Crystal, System, Theory, Remark, P.E. w.r.t. the resting slab and a non-interacting projectile [eV]
pristine W(100), "one impact of a neutral 15 eV He atom, incident along the normal, on a line that passes 0.90 Å from W at the top and 1.31 Å from W 1.5 Å below the top, slab at 0 K, at the moment of the greatest force on the projectile", PBEsol on r2SCAN geometries, "not checked against measurements; one trajectory, not a mean", 8.50
F-terminated Si(100)-(2×1) (one F per dimer atom), "one impact of a neutral 35 eV Ar atom, incident along the normal, aimed at a point 0.1 Å from the highest Si atom, on a line that passes 0.59 Å from F 1.5 Å above the top and 0.10 Å from Si at the top, slab at 0 K, at the moment of the greatest force on the projectile", r2SCAN, "not checked against measurements; one trajectory, not a mean", 11.51